Computed values

## monoclinic Ag₈Sn₃ (space group C2/m, No. 12)
HSE06 hybrid DFT results
average DOS within approximately ±0.4 eV of the Fermi level: 0.262 states/eV per atom

## Hf2ZrTi5N8 (space group R3m), C substituting for N (site 2 of 8), 4.17% C
r²SCAN+SOC results
average DOS within approximately ±0.4 eV of the Fermi level: 0.371 states/eV per atom